Calculated properties

r²SCAN predicts that BiTeF (P63mc) has a lattice constant a of 4.174 Å, a lattice constant c of 11.10 Å, a density of 7.053 g/cm³ and a mean distance to the nearest neighbour of 2.699 Å.

r²SCAN gives SnGe2C (R3m) (biaxial ε∥ = +2%, (0001) plane) a lattice constant a of 3.857 Å, a lattice constant c of 18.65 Å, a density of 5.723 g/cm³, a mean distance to the nearest neighbour of 2.182 Å, a shortest distance from Ge to its first shell of neighbours of 1.999 Å and a longest distance from Ge to its first shell of neighbours of 2.642 Å.

r2SCAN+rVV10 predicts that Ge2STe (R3m) (P = 6 GPa) has a lattice constant a of 3.898 Å, a lattice constant c of 19.26 Å, a density of 5.992 g/cm³, a mean distance to the nearest neighbour of 2.652 Å, a shortest distance from Te to its first shell of neighbours of 2.755 Å and a longest distance from Te to its first shell of neighbours of 2.755 Å.

r²SCAN gives GaBNSb (P3m1) (biaxial ε∥ = +3.6%, (0001) plane) a lattice constant a of 3.580 Å, a lattice constant c of 5.787 Å, a density of 5.592 g/cm³, a mean distance to the nearest neighbour of 1.887 Å, a shortest distance from B to its first shell of neighbours of 1.554 Å and a longest distance from B to its first shell of neighbours of 1.554 Å.